Ti2Pt2In, (100) film, about 7 Å thick (on the ordered crystal's own axes), with Pd for the outermost Pt
functional: r2SCAN meta-GGA
work function φ: 4.01 eV

D0a Cu3Ti (100), d_slab = 4.3 Å
functional: WC
remark: doubtful: it includes the strain energy of another functional's geometry
γ_surf: 2.10 J m-2

YSc2S3 (space group P-3m1), (11-20) surface, 7.4 Å film
functional: r2SCAN meta-GGA
γ_surf: 1.12 J m-2

rhombohedral In4ZnP4S (11-20) (space group R3m), d_slab = 8.2 Å
functional: HSE12s
ionization energy: 5.73 eV

Sn2Ge3 (space group C2/m), neutral Ge vacancy (site 1 of 3), 30-atom cell, Ge-rich
functional: PET-MAD-S 1.6 (machine-learned potential)
formation energy E_f: 1.81 eV

SOD-zinc oxide
functional: HSE06 hybrid DFT
calculated largest energy gap near the Fermi level: 2.671 eV
calculated energy separation between the highest filled and lowest empty states: 2.671 eV
observed: ZnO (hexagonal, P63mc): band gap 3.35 eV

CuAl6 (space group I4/mmm), (001) surface, 13.4 Å film
functional: TM
remark: doubtful: the k-mesh, or the interpolation on it, may be too coarse
electronic density of states near the Fermi level (within about 0.2 eV): 0.483 states/eV per atom

tetragonal AlIr2W (110) (space group P4/mmm), d_slab = 6.0 Å
functional: r2SCAN meta-GGA
electronic density of states near the Fermi level (within about 0.2 eV): 0.707 states/eV per atom